transition-state theory on HSE06-D3(BJ)//r2SCAN+rVV10 predicts that the reaction Ru(C5H5)* + H2 → RuH(C5H5)* + H* (with that H on an atom that held the fragment) on amorphous SiO2 with 4.1 OH per nm², carrying the product of O-H* + RuCp2 → O-Ru(C5H5)* + CpH (supercell area 1.45 nm², p_gas = 10 Pa) (remark: not checked against measurements; one patch of a glass that a learned potential made; the precursor's own reaction is doubtful; the product can fall back, so it assumes a further step that takes 1 s; the slab has a lower form) has a log10 of the net rate per site in s⁻¹, ignoring competing reactions (150 °C) of -15.9, a log10 of the net rate per site in s⁻¹, ignoring competing reactions (250 °C) of -14.9, a log10 of the net rate per site in s⁻¹, ignoring competing reactions (350 °C) of -14.3 and a log10 of the net rate per site in s⁻¹, ignoring competing reactions (450 °C) of -13.8.